Calculated properties

Q: What does SevenNet-0 (machine-learned potential) give for Nb₄BCO₂ (P3̄m1)?
A: The volume is 11.8 A^3/atom.